Simulation summary

PET-OMAD-S (machine-learned potential) run on Sc6As2Se3S [C2] finished: E_form = -1.70 eV per atom
DFT (PBEsol) run on Cs₄Rb₄TeSe₃ [I4mm, #107] finished: E_form = -1.05 eV per atom